Crystal, Space group, Case, Method, Difference in optical absorption threshold between polarizations [eV], Absorption coefficient at 589 nm [per μm], Theoretical maximum solar cell efficiency for a film 500 nm thick [%], ε_∞ (IPA), Abbe no.
CaGe2O5, Pbam, "gap: HSE06, wavelength: 589, thickness: 500", r2SCAN with independent particles and HSE06's gap, 0.12, 0.00, 0.0, 3.44, 50.6
diopside (CaMgSi2O6), -, "gap: HSE06, wavelength: 589, thickness: 500", r2SCAN+rVV10 with independent particles and HSE06's gap, 0.66, 0.00, 0.0, 2.77, 76.4